CH2OH adsorbate on a Sc/Si-terminated ScSi(010) slab (bulk axes c < a < b); RPBE//rev-vdW-DF2 (remark: the same calculation in rev-vdW-DF2 missed its lab check); formation energy taking CH4(g), H2O(g) and H2(g) as reference states: 1.20 eV
methylated amorphous SiO2 with 2.8 Si-CH3/nm² and 1.4 OH/nm² (model of SiOCH), reaction O-H* + Hf(MeCp)2Me2 → O-Hf(MeCp)Me2* + MeCpH (Hf(MeCp)2Me2 = dimethylbis(methylcyclopentadienyl)hafnium), 1.45 nm² periodic slab model; r2SCAN+rVV10 (remark: one patch of a glass that a learned potential made; the slab may have a lower form); net Bader charge of the reacting O atom at the TS: -1.50 e; net Bader charge of the reacting H atom at the TS: 0.45 e; net Bader charge of the reacting Hf atom at the TS: 2.30 e
gas-phase dissociative electron attachment e⁻ + Ru(CO)4(NMe3) → Ru(CO)4⁻ + NMe3; ωB97M-V//ωB97X-D3(BJ) (remark: not checked against measurements); thermodynamic threshold energy at 0 K: -0.65 eV
gas-phase reaction YF3 → YF2 + F; r2SCAN-D4//PBE0-D3(BJ) (remark: not checked against measurements); BDE at 298 K: 643.2 kJ/mol
sphalerite-structure Al0.75Sc0.25N:In (12.5 at.% of cations), relaxed lattice parameters and positions (zero stress), one Al30Sc12In6N48 SQS, no configurational averaging; DFT (LDA) (remark: not checked against measurements); total energy relative to the wurtzite structure: 78.8 meV per formula unit
reaction Ru(Me-amd)2(CO)2* → Ru(Me-amd)2(CO)* + CO* on Ru(0001) precovered with 10.1 H per nm², 1.59 nm² cell, Me-amd: N,N'-dimethylacetamidinate; rev-vdW-DF2 (remark: this method missed its lab check on clean surfaces' barriers; the search may have missed a lower arrangement of the layer; any barrier to entering the layer is left out); E_TS − E(gas-phase reactant): -2.69 eV
hydroxylated monoclinic HfO2(-111), with 2.3 terminal OH and 2.3 bridging OH per nm², surface O atom (bonded to 3 Hf, and to Zr of the adsorbate; 1.2 Å below the adsorbate-free surface's top heavy atom) beside reacted ZrCl4 (split into Cl3Zr (on Hf and O) and Cl (on Hf)), coverage 0.76 per nm²; HSE06 ΔSCF on r2SCAN+rVV10 geometries (remark: its lab check passed, but had no case like this; other products may be lower); O 1s binding energy (referenced to the vacuum level of the adsorbate-free surface, calibrated to one measured line): 535.00 eV; O 1s chemical shift referenced to the substrate's own O 1s line: -0.20 eV
corundum-type Ga2O3, tantalum substitutional on gallium, q = +2, defect density 1×10²⁰ cm⁻³, without phonon-carrier scattering; HSE06 (partly with r2SCAN force constants) + T-matrix and Boltzmann transport (remark: the same calculation in r2SCAN missed its lab check on dopants that give free carriers; the defect's scattering is probably a little low); κ_L (⊥ c, 300 K): 11.6 W/(m K); lattice thermal conductivity along the c axis at 300 K: 13.0 W/(m K)
O vacancy with added N near the amorphous Al2O3/amorphous In3GaZn2O8 interface, within non-crystalline In3GaZn2O8, 0.6 Å from interface no. 2; DFT-HSE06 (remark: one site in one model); total spin moment in charge state +2: 1 μ_B; nearest-neighbour distance of the N atom (N–O), q = +2: 1.336 Å; IAO atomic charge of N for the defect in charge state +2: -0.34 e; Hirshfeld spin population of the most spin-polarized atom, N, charge state +2: 0.61 μ_B
tellurium–rhenium neutral-atom pair in isolation, lowest-energy electronic solution found, vs. two non-interacting atoms; scalar-relativistic MP2 (remark: not checked against measurements; lacks spin-orbit coupling, which matters here); energy relative to the separated atoms at R = 1.1 Å: 197.7 eV; energy relative to the separated atoms at R = 1.2 Å: 128.7 eV; energy relative to the separated atoms at R = 1.3 Å: 84.14 eV; energy relative to the separated atoms at R = 1.4 Å: 54.77 eV; energy relative to the separated atoms at R = 1.5 Å: 35.15 eV; energy relative to the separated atoms at R = 1.6 Å: 21.47 eV
pristine NiSi(010) in the Pnma setting with b as the smallest lattice parameter, surface Si atom (bonded to 4 Ni and Si, and to Cl of the adsorbate; 0.1 Å above the adsorbate-free surface's top heavy atom) beside reacted ClF3 (split into Cl (on Si) and 3 × F (on Si)), 0.89 nm⁻² coverage; r2SCAN ΔSCF on r2SCAN+rVV10 geometries (remark: its lab check passed, but had no case like this; the thin slab distorts; the surface is metastable, as it has a lower form; other products may be lower); E_B(Si 2p3/2) (E_F = 0, calibrated to one experimental line): 99.75 eV; Si 2p3/2 chemical shift referenced to the substrate's own Si 2p3/2 line: 0.19 eV; initial-state contribution to the Si 2p3/2 core-level shift relative to the substrate peak: 0.08 eV; Si 2p3/2 final-state shift vs. the substrate line: 0.11 eV
gaseous SiH2(NHMe2); PBE0-D3(BJ); molecular dipole moment: 5.30 D; E_HOMO: -5.22 eV; calculated ΔE_HOMO-LUMO: 4.60 eV; E_ZPVE: 291.8 kJ/mol; standard molar entropy S°_m(298 K): 322 J/(mol K); harmonic frequency of the strongest IR band: 1984 cm⁻¹
a single Ru adatom at a close-packed step of Rh(100); transition-state theory on RPBE with PBEsol's prefactor (remark: the same calculation in r2SCAN+rVV10 missed its lab check on barriers; functionals disagree on its spin); terrace hopping rate per path at 25 °C: 4.4e-05 s⁻¹; terrace hopping rate per path at 100 °C: 0.10 s⁻¹; terrace hopping rate per path at 250 °C: 750 s⁻¹; terrace hopping rate per path at 400 °C: 100000 s⁻¹
W5Si3 (I4/mcm, #140), jump of one matrix tungsten atom into an adjacent vacant tungsten site, W(4b) → W(4b) jump between equivalent sites, d = 2.47 Å, fractional displacement (0, 0, -0.5); LAK + a wind-force scattering model (remark: the same calculation in r2SCAN missed its lab check; its sign is often wrong in transition metals); electron-wind coefficient K = Z*_wind ρ for current along the jump (negative for a push along the electron flow): -78 micro-ohm cm
InF3 (01-12) surface, reaction In* + 3 F* + 2 Hhfac(g) → In vacancy + InF(hfac)2(g) + 2 HF(g) at a top In atom (originally bonded to 6 F), in-plane supercell area: 1.17 nm2; ωB97M-V//r2SCAN+rVV10 (remark: r2SCAN+rVV10 missed its lab check on which materials etch); energy of the overall reaction per atom removed: 3.52 eV
a-InGaZnO4 (cooling rate 270 K/ps), In atom (bonded to 6 O; to 5 O without the defect; 3.51 Å from the defect) at interstitial H (charge -1; as a hydroxyl; nearest metals Zn at 2.2 Å, Zn at 2.3 Å, In at 2.5 Å, In at 2.6 Å and In at 2.7 Å); DFT-r2SCAN (remark: not checked against measurements; a learned potential made the glass; metals trap two of the electrons, and in HSE06 such forms are almost never as stable as charge +1; includes a lasting rearrangement of the glass; without the cell's charged background, about 0.2 eV higher per unit of positive charge; with the core hole its sign may differ); initial-state In 1s core-level binding energy shift relative to the In average in the defect-free film: 0.06 eV; initial-state contribution to the In 1s binding energy shift, referenced to the same atom with no defect present: -0.23 eV
bare TiN(100), hydridodimethylaluminium adsorbed, 1.16 nm² cell, gas at 10 Pa; transition-state theory on r2SCAN+rVV10 (remark: not checked against measurements); log10 of the equilibrium fractional coverage of the molecular (non-dissociated) precursor state at 250 °C, ignoring its reactions: 0.0
cubic CdS (F-43m, #216), nitrogen substitutional on sulfur; DD-RSH-CAM (remark: this method missed its lab check on levels); PL band width W(300 K) for electron capture by the 0 state: 0.47 eV
gas-phase dissociative ionization e⁻ + Ta(NEtMe) → Ta + NEtMe⁺ (rearranged) + 2 e⁻; ωB97M-V//ωB97X-D3(BJ) (remark: not checked against measurements; an atom's spin-orbit lowering may be too small); thermodynamic threshold energy at 0 K: 8.56 eV
m-ZrO2 (110) slab in vacuum (P21/c, 8 cation layers), after replacement of 3 O with 3 NH per 39 Å² on each of the two surfaces; one-shot HSE06 on r2SCAN+rVV10 orbitals and geometries (remark: not checked against measurements; sensitive to the arrangement of H; the k-mesh can miss a band edge); VBM depth below the mean vacuum level of the two faces: 5.71 eV; depth of the conduction band minimum below the vacuum level, averaged over both faces: 1.12 eV; calculated band gap E_g (counting any surface states): 4.6 eV
the reaction Mo(CH2CCH2)Cp(CO)2* → MoCp(CO)2* + CH2CCH2* on Mo(321); harmonic transition-state theory on rev-vdW-DF2 (remark: this method missed its lab check on barriers; the barrier may be too low, as DFT didn't follow the whole path); 200 °C forward rate constant, log10(k/s⁻¹): 2.8; 300 °C forward rate constant, log10(k/s⁻¹): 4.8; 400 °C forward rate constant, log10(k/s⁻¹): 6.1; log10 k_b (s⁻¹ per site, unit coverages) at 300 °C: -3.0
YIrGe (Pnma), r2SCAN structure, axes b < a < c; r2SCAN + SOC; ρλ along the a axis at constant λ: 41.9 ×10⁻¹⁶ Ω m²; ρλ along the b axis at constant λ: 24.6 ×10⁻¹⁶ Ω m²; product of bulk resistivity and electron mean free path for current along c, with constant mean free path: 33.2 ×10⁻¹⁶ Ω m²; ratio λ/⟨σ⟩ of mean free path to direction-averaged conductivity (constant λ): 31.7 ×10⁻¹⁶ Ω m²
the gas-phase dissociative electron attachment e⁻ + InMe3(C2H4) → InMe3⁻ + C2H4; PBE0-D3(BJ)//ωB97X-D3(BJ) (remark: not checked against measurements); thermodynamic threshold energy at 0 K: 0.03 eV
a-InGaZnO (In:Ga:Zn = 1:1:2), O atom (bonded to 1 In, 1 Ga and 2 Zn; 2.89 Å from the defect) at an O vacancy holding one H (charge -1; as H on metal; the missing O was bonded to 1 In, 1 Ga and 2 Zn; nearest metals Zn at 2.1 Å, In at 2.3 Å, Zn at 2.3 Å, Ga at 2.5 Å and Ga at 3.4 Å); LAK on r2SCAN geometries (remark: such values missed their lab check; a learned potential made the glass; metals trap two of the electrons, and in HSE06 such forms are almost never as stable as charge +1; includes a lasting rearrangement of the glass); oxygen-17 quadrupolar coupling C_Q: 3.64 MHz
tetragonal (P42/nmc) phase of Hf0.5Zr0.5O2 doped with Sc on 12.5% of cation sites, with 3.12% of the O sites vacant for charge compensation, ε_xx = ε_yy = -2% referred to the polar phase's (001) plane, this phase's own lowest-energy orientation, one SQS realization, Hf14Zr14Sc4O62; DFT-r2SCAN (remark: not checked against measurements; the tetragonal cell is distorted, and is tetragonal only on average); smallest pseudocubic lattice constant: 4.953 Å; intermediate pseudocubic lattice parameter: 5.130 Å; longest pseudocubic lattice constant: 5.197 Å
reaction [TaO(OH)3(H2O)2] + NO3⁻ + H⁺ ⇌ [Ta(NO3)(OH)4(H2O)] + H2O in aqueous solution, ligand, in any protonation state: nitrate; PBE0-D3(BJ)/SMD//B3LYP-D4 with no outer waters and a literature proton hydration energy (remark: not checked against measurements, and ωB97M-V/SMD's mean absolute error on binding constants is 8.1 log units); log10(K_eq) at T = 25 °C: 4.4
β-SiC, interstitial hydrogen atom, 3C polytype, charge 0, spin 1/2, about Cs symmetry, nucleus: C with 4 Si at 1.89 Å, 5.11 Å from the atom with the most spin; PBEsol on HSE06 geometries (remark: this charge is never the stable one; the cell is far too small for this state); ¹³C Fermi contact term a: 20.4 MHz; dipolar part of the ¹³C hyperfine interaction, (A∥ − A_iso)/2: 0.04 MHz; Voronoi spin population of the atom: 0.004 electrons
bare β-Si3N4(0001), P atom (in PH2; bonded to 2 H, and to Si of the surface) of reacted PH3 (split into PH2 (on Si) and H (on N)), coverage 0.67 per nm²; HSE06 ΔSCF on r2SCAN+rVV10 geometries (remark: not checked against measurements; the surface is metastable, as it has a lower form; other products may be lower); P 2p3/2 binding energy shift relative to P bonded to 3 H in gas-phase PH3: -2.09 eV
InAs (F-43m) with C on 1.56% of the As sites (2.8×10²⁰ cm⁻³), periodic array of neutral dopants, at the undoped r2SCAN+rVV10 lattice, no spin-orbit coupling; TASK on r2SCAN geometries (remark: not checked against measurements); band velocity at E_F normalised to the undoped value after correction for band folding by the dopant array: 0.98; band-unfolding weight on the Fermi surface: 99 %; C-derived fraction of the band at the Fermi level E_F: 1.2 %; contribution of the replaced host atom to the band at the Fermi surface before doping: 1.2 %
a-InGaO (In:Ga = 1:5), In atom (bonded to 6 O; 3.96 Å from the defect) at an O vacancy (charge +2; the missing O was bonded to 2 In and 2 Ga; nearest metals Ga at 2.0 Å, In at 2.4 Å, In at 3.0 Å, Ga at 3.1 Å and In at 3.3 Å); DFT-r2SCAN (remark: such values missed their lab check, which had only other elements; a learned potential made the glass; includes a lasting rearrangement of the glass); nuclear quadrupole interaction constant C_Q(¹¹⁵In): 169 MHz; asymmetry parameter of the nuclear quadrupole interaction: 0.51
a-InGaZnO (In:Ga:Zn = 1:4:1), O atom (bonded to 3 Ga; 2.23 Å from the defect) at an O vacancy holding one H (charge -1; as H on metal; the missing O was bonded to 3 Ga; nearest metals Ga at 1.5 Å, Ga at 1.6 Å, Ga at 2.1 Å, Ga at 2.7 Å and Ga at 3.4 Å); DFT-r2SCAN (remark: not checked against measurements; a learned potential made the glass; metals trap two of the electrons, and in HSE06 such forms are almost never as stable as charge +1; without the cell's charged background, about 0.2 eV higher per unit of positive charge; with the core hole its sign may differ); initial-state O 1s core-level binding energy shift relative to the O average in the defect-free film: -0.54 eV; initial-state contribution to the O 1s binding energy shift, referenced to the same atom with no defect present: -0.12 eV
gas-phase reaction cyclo[C(CH(CH3)2)CH2CH2CH(CH3)CH2CH] → cyclo[C(CH(CH3)2)CH2CH2CH(CH3)CHCH] + H; a collision-limit estimate on CCSD(T)//PBE0-D3(BJ) with Lindemann falloff (remark: not checked against measurements); log10 of the upper limit to the rate constant in s⁻¹ at 300 °C in 100 Pa of N2: -15.0